Within r²SCAN, the 121Sb Mössbauer parameters of VNiSb (P4/nmm) is found to have a Sb isomer shift δ (vs. InSb) of 1.39 mm/s, an e²qQ for Sb of 4.25 mm/s, an electric field gradient V_zz at Sb of -9.69 ×10²¹ V/m² and a Sb-site field-gradient asymmetry parameter of 0.00.
The 121Sb Mössbauer parameters of BaSb2F12 (P-1) was studied in r2SCAN+rVV10, where its Sb isomer shift δ (vs. InSb) equals 9.85 mm/s, its e²qQ for Sb equals -1.28 mm/s, its electric field gradient V_zz at Sb equals 2.92 ×10²¹ V/m² and its Sb-site field-gradient asymmetry parameter equals 0.87.
Within r²SCAN, the 121Sb Mössbauer parameters of MnCoRhSb (F-43m) is found to have a Sb isomer shift δ (vs. InSb) of 3.52 mm/s and an e²qQ for Sb of 0.00 mm/s.
The 121Sb Mössbauer parameters of Hf2Pt9Sb (P4/mmm) was studied in r²SCAN, where its Sb isomer shift δ (vs. InSb) equals 0.76 mm/s, its e²qQ for Sb equals -2.79 mm/s, its electric field gradient V_zz at Sb equals 6.37 ×10²¹ V/m² and its Sb-site field-gradient asymmetry parameter equals 0.00.